compound & space group & system & theory & remark & result \\
\hline
V$_{4}$NiGa(100) surface & Cmmm & 5.9-Å-thick slab & r2SCAN+rVV10 & - & work function Φ 4.6 eV \\
ScHfNi(001) surface & Pnma & 3.8-Å-thick slab & PBEsol & - & near-Fermi-level density of states (DOS, window half-width ≈ 0.2 eV) 1.378 states/eV per atom \\
Ba$_{2}$Zn$_{3}$In$_{2}$ & C2/m & Al$_{\mathrm{Zn}}$ defect (4-fold site), 1/12 substitution & r2SCAN & - & cell parameter a 13.00 Å; unit cell dimension b 4.606 Å; length of lattice vector c 7.206 Å; mean distance between the dopant and its 4 nearest neighbours 2.680 Å; relative change in volume per atom 0.542 % \\
Mg4AuSn & R-3m & Mn substituting for Mg (10-fold site), 1 in 16 & MACE-MPA-0 (machine-learned potential) & - & energy of substitution 1.2 eV \\
spinel GeCu$_{2}$O$_{4}$ & - & Cl$_{\mathrm{O}}$ defect, 1/16 substitution & PBEsol & doubtful: it relaxed to a cell whose proportions differ from the given one's by over 8% & energy of substitution 1.7 eV \\
K$_{3}$BAs$_{2}$(110) surface & C2/c & 12.6-Å-thick slab & r2SCAN & - & ionization potential (IP) 3.0 eV \\
K2TeBr4I2 & I4/m & neutral I-on-Te antisite, 36-atom cell & LDA & doubtful & calculated maximum bandgap in the neighbourhood of the Fermi energy 0.551 eV \\
VPdAu(110) surface & I4mm & 9.7-Å-thick slab & r2SCAN & - & near-Fermi-level density of states (DOS, window half-width ≈ 0.2 eV) 0.918 states/eV per atom \\
Ti$_{3}$Ge & Cmcm & - & r2SCAN+SOC & doubtful: it includes the strain energy of another functional's geometry & ΔH$_{f}$ -0.5 eV/atom \\
Bi3Te4 & Cmmm & - & r2SCAN & - & unit cell dimension b 12.52 Å; density 7.381 g/cm3; mean nearest-neighbour distance 3.148 Å; average distance d$_{avg}$ from Bi to the 6 nearest atoms 3.173 Å \\
Sr$_{2}$Pb(001) surface & Pnma & 20.2-Å-thick slab & TASK & - & ionization potential (IP) 2.1 eV \\
LaAgMoWO$_{8}$ & I-4 & - & LDA & doubtful: it includes the strain energy of another functional's geometry & ΔH$_{f}$ -2.5 eV/atom \\
Rb$_{2}$TeBr$_{4}$I$_{2}$ & I4/m & - & LDA & - & C44 7.84 GPa; Hill-averaged Poisson ratio 0.359; polycrystalline longitudinal elastic wave velocity v$_{l}$ 2.720 km/s; speed of sound (shear waves, polycrystal) 1.274 km/s; Debye temperature (elastic) 133.4 K \\
SrMg$_{3}$Cu$_{8}$ & P3m1 & Cd$_{\mathrm{Mg}}$ defect (next to 12 Cu and 4 Mg), 1/9 substitution & r2SCAN & - & cell parameter a 5.023 Å; length of lattice vector c 8.414 Å; mean distance between the dopant and its 16 nearest neighbours 2.943 Å; relative change in volume per atom 0.086 % \\
Mg5ZnIn2 & C2/m & - & HSE12 & - & near-Fermi-level density of states (DOS, window half-width ≈ 0.4 eV) 0.320 states/eV per atom \\
Ti$_{2}$TaW$_{2}$Mo$_{4}$(100) surface & C2/m & 19.1-Å-thick slab & PBEsol & - & near-Fermi-level density of states (DOS, window half-width ≈ 0.2 eV) 0.831 states/eV per atom \\